TaRh2Al (P4/mmm)
functional: MGGAC
density of states N(E) averaged over approximately EF ± 0.2 eV: 0.480 states/eV per atom
Fermi-surface average of vF: 6.246 10⁵ m/s